Calculated properties

According to r2SCAN, Hf-vacancy-assisted migration of Hf-site Ti in orthorhombic HfO2 (hafnium oxide) (Pca2_1, no. 29) (polar orthorhombic, 4- charge state) has a migration barrier (along [0 0 1]) of 2.38 eV, a top of the highest hop in which the guest moves of 2.33 eV, a upper bound on the migration barrier (within the (0 1 0) plane) of 2.80 eV and a upper bound on the migration barrier (in all three dimensions) of 4.36 eV.

At the r²SCAN+rVV10 with HSE06 band edges level, Mg on Zn's site in La2MgZnTe5 (Cmc21) (in the growth that favours it most) shows a formation energy with Fermi level at valence band top (charge 0) of 0.21 eV.

According to r²SCAN with HSE06 band edges, a Sc-site vacancy in triclinic Sc11Nb3O24 (P1, no. 1) (site 1a at 0.02 0.8 0.68) has a unpaired electrons (charge +3) of 0.00, a unpaired electrons (charge +2) of 1, a unpaired electrons (charge 0) of 1, a unpaired electrons (charge -1) of 0.00 and a unpaired electrons (charge -3) of 0.00.

According to r2SCAN, a (100) slab of orthorhombic Zr(SO4)2 (zirconium sulfate) (Pnma, no. 62) (O (out of 3 O) termination above O, O, half a plane of S, 2 O (out of 3 O) and S, from the bulk band edges) has an ionization potential of 9.8 eV.

At the r2SCAN level, the (10-10) surface of Nb2CS MAX phase (P63/mmc) (ending in S (out of Nb2S) over 2 Nb (out of Nb2S) and 2 C) shows a surface energy of 1.5 J/m2.

At the r²SCAN+rVV10 level, a (100) slab of tetragonal TaTe4 (tantalum tetratelluride) (P4/mcc, no. 124) (Te termination above Te and Ta) shows an outer atoms move out from slab middle (Te) of -0.03 Å.

According to r2SCAN, a (210) slab of cubic Sr6ZrO8 (Fm-3m, no. 225) (ZrO2 (out of Sr2ZrO2) termination above O, from the bulk band edges) has an ionization potential of 5.0 eV.

At the HSE06 level, the (101) surface of Mg2ZnTe3 (Cc) (ending in Mg2ZnTe3 over Mg2ZnTe3, from the bulk band edges) shows an ionization potential of 6.1 eV.

According to r²SCAN with HSE06 band edges, Mg on Y's site in YInO3 (P63cm) (site 2a at 0 0 0) has an emission width at 300 K (electron capture at charge 0) of 0.59 eV.

At the r2SCAN level, a (010) slab of monoclinic AgSbSO2F6 (P2_1/c, no. 14) (O (out of SO) termination above F, F, O, S (out of SO) and 2 F) shows a tensile surface stress averaged over directions of 0.3 N/m.

At the r2SCAN level, a (10-12) slab of trigonal CaPdTeO6 (P-31c, no. 163) (2 O termination above 2 O and PdTe, from the bulk band edges) shows an ionization potential of 7.4 eV.

At the r2SCAN level, a (010) slab of orthorhombic BaTi2O5 (barium dititanate) (Pnma, no. 62) (BaTi2O5 termination above BaTi2O5) shows a surface energy of 0.8 J/m2.

At the r²SCAN with HSE06 band edges level, C on the O site in tetragonal SrWO4 (strontium tungstate) (P4/nbm, no. 125) (in the growth that favours it most) shows a formation energy with Fermi level in mid gap of 3.47 eV.

At the r2SCAN level, a (100) slab of monoclinic HfTa5C4 (C2/m, no. 12) (Ta2C termination above HfTaC2) shows a work function of 4.4 eV.

At the r²SCAN+rVV10 level, the (110) surface of Bi3InS6 (Cmc21) (ending in S over Bi) shows a surface energy of 0.4 J/m2.

At the HSE06 level, a (110) slab of B1 strontium sulfide (half a plane of SrS termination above SrS, from the bulk band edges) shows an ionization potential of 5.2 eV.

According to r²SCAN+U+rVV10, monoclinic FeRe2O8 (iron(II) perrhenate) (C2/m, no. 12) has an exfoliation energy of 26.5 meV/Å², an exfoliation energy of 69 meV/atom and a layer ionisation energy of 6.69 eV.

At the r2SCAN level, a (10-11) slab of rhombohedral Mg4Pd3Au (R-3m, no. 166) (Mg termination above Pd, Mg, Pd, Mg and Pd) shows a work function of 3.5 eV.

According to r²SCAN with HSE06 band edges, an Ir-site vacancy in ullmannite-type BiIrSe (in the growth that favours it most) (remark: further charges may be stable) has a formation energy with Fermi level in mid gap of 1.97 eV.

At the r2SCAN level, monoclinic CuMg9O10 (C2/m, no. 12) shows a nearest neighbours (Cu–O) of 2.03 Å and a nearest neighbours (Mg–O) of 2.04 Å.

At the r2SCAN level, a random alloy of Lu0.625Sc0.375VO4 (I41/amd) shows a mixing energy of 4.2 meV/atom, an interaction parameter of 0.108 eV per shared site, a density of 5.40 g/cm³ and a volume above Vegard's law of 0.1 %.

According to r²SCAN with HSE06 band edges, Ge vacancy in Mg2GeSiN4 (Pmn21) has a unpaired electrons (charge +4) of 0.00, a unpaired electrons (charge +3) of 1, a unpaired electrons (charge +2) of 0.00, a unpaired electrons (charge +1) of 1, a unpaired electrons (charge 0) of 0.00 and a unpaired electrons (charge -1) of 3.

At the r²SCAN with HSE06 band edges level, F on the S site in monoclinic Cu2CdGeSeS3 (Cm, no. 8) (site 2a at 0.89 0 0.75, in the growth that favours it most) shows a formation energy with Fermi level at valence band top (charge +1) of 0.53 eV and a formation energy with Fermi level at valence band top (charge -1) of 2.29 eV.

At the r2SCAN level, Hf on Si's site next to P on Si's site in β-Si3N4 (P63/m) shows a binding energy (positive if they attract) (Hf_Si(0) + P_Si(+1) → Hf_Si–P_Si(+1)) of 0.25 eV and a binding energy (positive if they attract) (Hf_Si(0) + P_Si(-1) → Hf_Si–P_Si(-1)) of 0.81 eV.